Calculations on cubic Ni6AuZnN2 [Fm-3m] with r2SCAN yield an absorption of a small sphere in water (400 to 700 nm) of 16 μm²/μm³ and an absorption of a small sphere in water (700 to 1350 nm) of 10 μm²/μm³.

With r2SCAN, we obtain for tetragonal CaZr4Ir5 [P4/mmm] an absorption of a small sphere in water (400 to 700 nm) of 16 μm²/μm³ and an absorption of a small sphere in water (700 to 1350 nm) of 6.0 μm²/μm³.

With r2SCAN, we obtain for monoclinic Sr2Mg6Al [C2/m] an absorption of a small sphere in water (400 to 700 nm) of 18 μm²/μm³ and an absorption of a small sphere in water (700 to 1350 nm) of 3.6 μm²/μm³.

Calculations on La6N2Se3S [C2/m] with r2SCAN yield an absorption of a small sphere in water (400 to 700 nm) of 13 μm²/μm³ and an absorption of a small sphere in water (700 to 1350 nm) of 22 μm²/μm³.

With r²SCAN+rVV10, we obtain for Sb2Se [P2/m] an absorption of a small sphere in water (400 to 700 nm) of 8.1 μm²/μm³ and an absorption of a small sphere in water (700 to 1350 nm) of 2.7 μm²/μm³.

With r2SCAN, we obtain for monoclinic Cu2SBr2 [C2/m] an absorption of a small sphere in water (400 to 700 nm) of 7.3 μm²/μm³ and an absorption of a small sphere in water (700 to 1350 nm) of 16 μm²/μm³.

With r2SCAN, we obtain for tetragonal W10GeSi5 [I422] an absorption of a small sphere in water (400 to 700 nm) of 11 μm²/μm³ and an absorption of a small sphere in water (700 to 1350 nm) of 3.8 μm²/μm³.

Calculations on tetragonal CaIn2Ga2 [I4/mmm] with r2SCAN yield an absorption of a small sphere in water (400 to 700 nm) of 9.6 μm²/μm³ and an absorption of a small sphere in water (700 to 1350 nm) of 4.1 μm²/μm³.

Calculations on orthorhombic PdPt4 [Immm] with r2SCAN yield an absorption of a small sphere in water (400 to 700 nm) of 11 μm²/μm³ and an absorption of a small sphere in water (700 to 1350 nm) of 2.0 μm²/μm³.

Calculations on tetragonal SrN2 [I4/mmm] with r2SCAN yield an absorption of a small sphere in water (400 to 700 nm) of 50 μm²/μm³ and an absorption of a small sphere in water (700 to 1350 nm) of 4.8 μm²/μm³.

Calculations on hexagonal ScCoAl [P-62m] with r2SCAN yield an absorption of a small sphere in water (400 to 700 nm) of 14 μm²/μm³ and an absorption of a small sphere in water (700 to 1350 nm) of 5.0 μm²/μm³.

With r2SCAN, we obtain for tetragonal ScTiCu4ZnGa [P4/mmm] an absorption of a small sphere in water (400 to 700 nm) of 16 μm²/μm³ and an absorption of a small sphere in water (700 to 1350 nm) of 6.2 μm²/μm³.